First-principles data

Compound, Space group, Functional, L*, a*, CIELAB b*, "CIE 1976 a,b chroma"
SmRhSn, P-62m, r2SCAN, 76, -4, 3, 5